Computed values

BaSrZrTiO6 (F-43m) was studied in PBEsol (remark: doubtful: the cell and its end members may not have kept one structure), where its enthalpy of mixing ΔH<sub>mix</sub> from the Fm-3m end members BaSrTi<sub>2</sub>O<sub>6</sub> and BaSrZr<sub>2</sub>O<sub>6</sub> equals -1.804 meV/atom.